Calculated properties

Ga3O3(PO4) in R3m by r²SCAN → ν of the strongest IR band 1136 cm^-1, intensity of the strongest IR band 2136 km/mol, infrared intensity sum 8010 km/mol, largest ωLO among the polar modes 1207 cm^-1
orthorhombic Ca₂GaRhO₅ in Cmc2₁, temp. 300 K by r²SCAN → size of cubic forces relative to harmonic forces in per cent for classical thermal motion 16, percentage of the inverse lifetime of heat-carrying phonons due to four-phonon collisions 7, percentage of κ_lat carried by phonon coherences 7